r2SCAN+rVV10 run on bare 4H-polytype SiC(11-20), surface Si atom (bonded to 3 C, and to Cl of the adsorbate; level with the adsorbate-free surface's top heavy atom) beside reacted HCl (split into Cl (on Si) and H (on C)), 0.93 nm⁻² coverage (remark: other products may be lower) finished: shortest bond length Si-C = 1.81 Å, longest bond length Si-C = 1.95 Å, bond length Si-Cl (to the adsorbate) = 2.09 Å